First-principles data

Formula; Space group; System; Theory; Result
orthorhombic Na₅VS₄; Pbca; temperature: 300; Boltzmann equation in r2SCAN; "mean relative spectral width of the phonon modes at room temperature from Boltzmann transport theory at the r²SCAN level 2.75 %; off-diagonal fraction κOD/κL at room temperature (BTE, r2SCAN) 27.45 %"
Zn4B6O12Se; I-43m; -; Boltzmann equation in r2SCAN; mean relative spectral width of the phonon modes at room temperature from Boltzmann transport theory at the r²SCAN level 0.91 %
orthorhombic CsB₂PO₆; Pna2₁; temperature: 300; Boltzmann equation in r2SCAN; mean relative spectral width of the phonon modes at room temperature from Boltzmann transport theory at the r²SCAN level 11.39 %
cubic LaPtSb; F4̄3m; temperature: 300; Boltzmann equation in r2SCAN; mean relative spectral width of the phonon modes at room temperature from Boltzmann transport theory at the r²SCAN level 11.61 %
triclinic CeHf₇O₁₆; P1̄; -; Boltzmann equation in r2SCAN; mean relative spectral width of the phonon modes at room temperature from Boltzmann transport theory at the r²SCAN level 1.91 %
cubic Mn₃VS₄; Pm3̄m; temperature: 300, grain: 20; Boltzmann equation in r2SCAN+rVV10; "mean relative spectral width of the phonon modes at room temperature from Boltzmann transport theory at the r²SCAN level 2.82 %; off-diagonal fraction κOD/κL at room temperature (BTE, r2SCAN) 2.79 %"
orthorhombic CuPt₂O₃; Cccm; temperature: 300; Boltzmann equation in r2SCAN+rVV10; "mean relative spectral width of the phonon modes at room temperature from Boltzmann transport theory at the r²SCAN level 0.49 %; off-diagonal fraction κOD/κL at room temperature (BTE, r2SCAN) 0.41 %"
tetragonal AgCu₂Cd₂V₃O₁₂; I4₁/a; temperature: 300; Boltzmann equation in r2SCAN; "mean relative spectral width of the phonon modes at room temperature from Boltzmann transport theory at the r²SCAN level 6.73 %; off-diagonal fraction κOD/κL at room temperature (BTE, r2SCAN) 73.73 %"
monoclinic Cs₃KSnO₄; Cc; -; Boltzmann equation in r2SCAN; mean relative spectral width of the phonon modes at room temperature from Boltzmann transport theory at the r²SCAN level 8.20 %
orthorhombic Tl₂GeTe₄; Pnma; temperature: 300; Boltzmann equation in r2SCAN+rVV10; mean relative spectral width of the phonon modes at room temperature from Boltzmann transport theory at the r²SCAN level 11.73 %
orthorhombic RbAgHgTe₂; Pnma; temperature: 300; Boltzmann equation in r2SCAN+rVV10; mean relative spectral width of the phonon modes at room temperature from Boltzmann transport theory at the r²SCAN level 9.48 %
cubic Mg₆PN₃; Ia3̄; temperature: 300; Boltzmann equation in r2SCAN; mean relative spectral width of the phonon modes at room temperature from Boltzmann transport theory at the r²SCAN level 9.31 %
CaCuPt2O6; Cmmm; temperature: 300; Boltzmann equation in r2SCAN; "mean relative spectral width of the phonon modes at room temperature from Boltzmann transport theory at the r²SCAN level 0.70 %; off-diagonal fraction κOD/κL at room temperature (BTE, r2SCAN) 1.00 %"
orthorhombic MgMnB₂₄C₄; Imm2; temperature: 300; Boltzmann equation in r2SCAN; "mean relative spectral width of the phonon modes at room temperature from Boltzmann transport theory at the r²SCAN level 0.37 %; off-diagonal fraction κOD/κL at room temperature (BTE, r2SCAN) 2.28 %"
tetragonal Zn₄CoS₅; I4̄; temperature: 300; Boltzmann equation in r2SCAN; "mean relative spectral width of the phonon modes at room temperature from Boltzmann transport theory at the r²SCAN level 1.60 %; off-diagonal fraction κOD/κL at room temperature (BTE, r2SCAN) 1.00 %"
Cs7RbSn4Br6Cl18; Cmm2; temperature: 300; Boltzmann equation in r2SCAN; mean relative spectral width of the phonon modes at room temperature from Boltzmann transport theory at the r²SCAN level 8.60 %
orthorhombic VO; Pbcm; temperature: 300, grain: 2; Boltzmann equation in r2SCAN; "mean relative spectral width of the phonon modes at room temperature from Boltzmann transport theory at the r²SCAN level 0.77 %; off-diagonal fraction κOD/κL at room temperature (BTE, r2SCAN) 0.52 %"
orthorhombic FrLuO₂; Pbca; temperature: 300; Boltzmann equation in r2SCAN+rVV10; mean relative spectral width of the phonon modes at room temperature from Boltzmann transport theory at the r²SCAN level 14.00 %
tetragonal CsAg₄InSnAs₄Se₁₂; I4̄; temperature: 300; Boltzmann equation in r2SCAN+rVV10; mean relative spectral width of the phonon modes at room temperature from Boltzmann transport theory at the r²SCAN level 13.30 %
La3Ga2AlCr2O12; I41/acd; temperature: 300; Boltzmann equation in r2SCAN; "mean relative spectral width of the phonon modes at room temperature from Boltzmann transport theory at the r²SCAN level 1.22 %; off-diagonal fraction κOD/κL at room temperature (BTE, r2SCAN) 7.71 %"
cubic SrPb₃Se₄; Pm3̄m; temperature: 300; Boltzmann equation in r2SCAN+rVV10; mean relative spectral width of the phonon modes at room temperature from Boltzmann transport theory at the r²SCAN level 9.93 %
tetragonal PdSe; P4₂/m; temperature: 300, grain: 50; Boltzmann equation in r2SCAN; "mean relative spectral width of the phonon modes at room temperature from Boltzmann transport theory at the r²SCAN level 0.60 %; off-diagonal fraction κOD/κL at room temperature (BTE, r2SCAN) 1.82 %"
Cs2PbSi; I-4c2; temperature: 300; Boltzmann equation in r2SCAN; mean relative spectral width of the phonon modes at room temperature from Boltzmann transport theory at the r²SCAN level 10.08 %
hexagonal MoBe₂C₂; P6₃/mmc; temperature: 300; Boltzmann equation in r2SCAN; "mean relative spectral width of the phonon modes at room temperature from Boltzmann transport theory at the r²SCAN level 0.30 %; off-diagonal fraction κOD/κL at room temperature (BTE, r2SCAN) 0.00 %"
TlCuCdTe2; Pnma; temperature: 300; Boltzmann equation in r2SCAN; mean relative spectral width of the phonon modes at room temperature from Boltzmann transport theory at the r²SCAN level 18.78 %
Ag5Mn4Ga5CrTe15; Cm; temperature: 300; Boltzmann equation in r2SCAN; mean relative spectral width of the phonon modes at room temperature from Boltzmann transport theory at the r²SCAN level 2.42 %
cubic Au₃Ge₂Si₃P₆; I4̄3m; temperature: 300; Boltzmann equation in r2SCAN; mean relative spectral width of the phonon modes at room temperature from Boltzmann transport theory at the r²SCAN level 10.45 %
tetragonal Tl₂ZnSiTe₄; I4̄2m; temperature: 300; Boltzmann equation in r2SCAN; mean relative spectral width of the phonon modes at room temperature from Boltzmann transport theory at the r²SCAN level 21.60 %
rhombohedral KIO₃; R3c; temperature: 300; Boltzmann equation in r2SCAN; mean relative spectral width of the phonon modes at room temperature from Boltzmann transport theory at the r²SCAN level 19.70 %
Ru2TiGe; Fm-3m; temperature: 300; Boltzmann equation in r2SCAN+rVV10; "mean relative spectral width of the phonon modes at room temperature from Boltzmann transport theory at the r²SCAN level 0.27 %; off-diagonal fraction κOD/κL at room temperature (BTE, r2SCAN) 0.47 %"
orthorhombic KGeH₃; Pnma; temperature: 300; Boltzmann equation in r2SCAN; mean relative spectral width of the phonon modes at room temperature from Boltzmann transport theory at the r²SCAN level 9.72 %
cubic Au₂S; Pn3̄m; temperature: 300; Boltzmann equation in r2SCAN+rVV10; mean relative spectral width of the phonon modes at room temperature from Boltzmann transport theory at the r²SCAN level 13.45 %